Simulation summary

At the r2SCAN+U level, Eu2Mo2O7 (R-3m) shows a volume of 12.9 Å³ per atom.
According to r2SCAN+rVV10, C22H38O6 (P1) has a mean Bader basin volume (C) of 8.2 Å³, a mean Bader basin volume (H) of 6.3 Å³ and a mean Bader basin volume (O) of 14.9 Å³.
According to r²SCAN, ordered V3W0.75Mo0.25 (P4/mmm) has a states at the Fermi level per eV per atom of its element (V 3d) of 1.22, a states at the Fermi level per eV per atom of its element (W 5d) of 0.48 and a states at the Fermi level per eV per atom of its element (Mo 4d) of 0.47.
According to r2SCAN+U, Mg14AlCrO16 (Pmmm) has a magnetic moment of 0.00 μB per atom.
According to r²SCAN, US2O9 (P-1) has an elastic constant (C44) of 15.8 GPa, an elastic constant (C55) of 29.1 GPa, an elastic constant (C66) of 13.4 GPa, an elastic constant (C14) of -6.9 GPa, an elastic constant (C15) of 5.8 GPa and an elastic constant (C16) of -6.0 GPa.
At the r²SCAN level, Sc7Ga2Te2 (Imm2) shows a states at Fermi level with spin-orbit coupling of 0.58 per eV per atom.
According to r²SCAN, FeCoRuAl (F-43m) has an elastic constant (C11) of 287 GPa, an elastic constant (C12) of 166 GPa and an elastic constant (C44) of 140 GPa.
At the r²SCAN level, Sc2ZnSb (Amm2) shows a mean Bader basin volume (Sc) of 13.1 Å³, a mean Bader basin volume (Zn) of 25.7 Å³ and a mean Bader basin volume (Sb) of 34.2 Å³.
According to r²SCAN, Cd4SeF6 (R-3m) has a field gradient Vzz (Se) of 8.23 ×10²¹ V/m² and a field gradient's asymmetry (Se) of 0.00.
At the r²SCAN level, LaIr4Se8 (R-3m) shows a mean Bader charge (La) of 1.81 e, a mean Bader charge (Ir) of 0.25 e and a mean Bader charge (Se) of -0.35 e.
At the HSE06 level, CsPbCuF6 (Imma) shows a theoretical least direct gap of 1.51 eV and a theoretical band gap with spin-orbit coupling of 1.50 eV.
At the HSE06 level, Bi4Cu3V2O14 (P-1) shows a theoretical band gap of 3.55 eV.